- Cu₂GaBSe₄ (No. 82): DFT (PBEsol) hole mass (harmonic mean over directions) 0.369 m_e, shear modulus (Hill average) 38.94 GPa, Young's modulus (Hill average) 101.2 GPa, elastic constant C11 118.5 GPa, elastic constant C12 65.35 GPa, elastic constant C13 67.27 GPa
- NbTa₂Mo₃ (No. 35): DFT (PBEsol) longitudinal speed of sound in a polycrystal 5.250 km/s, transverse speed of sound in a polycrystal 2.575 km/s, elastic Debye temperature 339.0 K
- SeO₂ (No. 135): HSE06+D3(BJ) calculated smallest direct gap 5.460 eV
- Ge2SiN4 (Imma), -0.75% biaxial strain in the (001) plane: DFT (PBEsol) (remark: without LO-TO splitting) highest zone-center phonon frequency 885 cm⁻¹
- MgIn₂SnAs₄ (No. 121), at a pressure of 1 GPa: hybrid DFT (HSE06) volume 28 Å³ per atom
- Cs₂LiIrCl₆ (No. 225): hybrid DFT (HSE06) volume 26 Å³ per atom
- In3Ga3Sb2P4 (Cm), +0.8% biaxial strain in the (001) plane: DFT (r2SCAN) (remark: without LO-TO splitting) highest zone-center phonon frequency 340 cm⁻¹
- Na2AuCoO4 (Cm), -0.75% biaxial strain in the (100) plane: HSE12s volume 14 Å³ per atom
- Ti₂CoRuPt₂Al₂ (No. 21): DFT (r2SCAN) net magnetic moment 0.2 μB per atom
- Sc₃In₃YN₇ (No. 160): hybrid DFT (HSE06) calculated smallest direct gap 3.059 eV, hole mass (harmonic mean over directions) 0.440 m_e
- Mg₄SiGeO₈ (No. 216): DFT (r2SCAN) (remark: without LO-TO splitting) highest zone-center phonon frequency 804 cm⁻¹
- BaNiPF (P4/nmm): MACE-MPA-0 (machine-learned potential) (remark: doubtful: it relaxed to a cell whose proportions differ from the given one's by over 8%) volume 19 Å³ per atom